Calculated properties

Q: What does GGA-PBEsol give for Na$_2$KPS$_4$ in I$\bar{4}$2m, No. 121 (on the lattice of Na2TlPS4) (remark: without LO-TO splitting)?
A: The highest zone-center phonon frequency is 532 cm-1.

Task: estimate the r2SCAN meta-GGA result for Ga$_3$AlN$_3$As in P3m1, No. 156 (remark: without LO-TO splitting).
Answer: highest zone-center phonon frequency 649 cm-1

Q: What does GGA-PBEsol give for Na$_2$Hg$_2$TeSe in C2/m, No. 12 (remark: without LO-TO splitting)?
A: The highest zone-center phonon frequency is 221 cm-1.

Q: What does GGA-PBEsol give for BaSr3Cl4I4 in I4mm (remark: without LO-TO splitting)?
A: The highest zone-center phonon frequency is 159 cm-1.

Task: estimate the PET-MAD-S 1.6+D3(BJ) (machine-learned potential) result for AgSbS in C2/m, No. 12 (at 3 GPa) (remark: without LO-TO splitting).
Answer: highest zone-center phonon frequency 288 cm-1

Q: What does HSE12s give for PtRh$_3$ in Pm$\bar{3}$m, No. 221 (remark: without LO-TO splitting)?
A: The highest zone-center phonon frequency is 239 cm-1.

Task: estimate the HSE06 hybrid DFT result for CMn2 in P-3m1 (on the lattice of CV2) (remark: without LO-TO splitting).
Answer: highest zone-center phonon frequency 597 cm-1

Task: estimate the GGA-PBEsol result for Mn$_2$Co$_3$Al in Cmmm, No. 65 (+2.25% biaxial strain in the (100) plane, other dimensions held) (remark: without LO-TO splitting).
Answer: highest zone-center phonon frequency 366 cm-1

Task: estimate the GGA-PBEsol result for GaAl4AsSb4 in R3m (remark: without LO-TO splitting).
Answer: highest zone-center phonon frequency 350 cm-1

Task: estimate the MACE-MPA-0 (machine-learned potential) result for CaGeSe$_2$ in Pm, No. 6 (remark: without LO-TO splitting).
Answer: highest zone-center phonon frequency 188 cm-1

Q: What does DFT-LDA give for K$_2$AuCuTe$_2$ in C2/m, No. 12 (remark: without LO-TO splitting)?
A: The highest zone-center phonon frequency is 286 cm-1.

Task: estimate the Stillinger-Weber (force field) result for ordered ZnS$_{0.8}$Te$_{0.2}$ in I$\bar{4}$m2, No. 119 (remark: without LO-TO splitting).
Answer: highest zone-center phonon frequency 457 cm-1

Task: estimate the GGA-PBEsol result for Ti$_4$C$_2$PS in P$\bar{6}$m2, No. 187 (remark: without LO-TO splitting).
Answer: highest zone-center phonon frequency 608 cm-1

Q: What does rVV10 give for HfSnSSe$_3$ in Cm, No. 8 (remark: doubtful: it relaxed to a cell whose proportions differ from the given one's by over 8%; without LO-TO splitting)?
A: The highest zone-center phonon frequency is 278 cm-1.

Task: estimate the MACE-MPA-0 (machine-learned potential) result for TaTiCo$_6$ in P4/mmm, No. 123 (remark: without LO-TO splitting).
Answer: highest zone-center phonon frequency 272 cm-1

Q: What does r2SCAN meta-GGA give for InAl$_2$P$_3$ in P3m1, No. 156 (remark: without LO-TO splitting)?
A: The highest zone-center phonon frequency is 445 cm-1.